DFT results

Within r2SCAN+rVV10, a perovskite cell of 8 SrHfO₃ units with co-substitution of 1 Sr by Na and 1 O by F (lowest arrangement found, stress-free, space group Pm, pseudocubic axes a ≤ b ≤ c) (remark: not checked against measurements; includes local shifts around the defects) is found to have a mean polar displacement of Hf along a of 0.018 Å, a mean polar displacement of Hf along b of 0.000 Å, a mean polar displacement of Hf along c of 0.009 Å and an ionic polarization from formal charges of 1.9 μC/cm².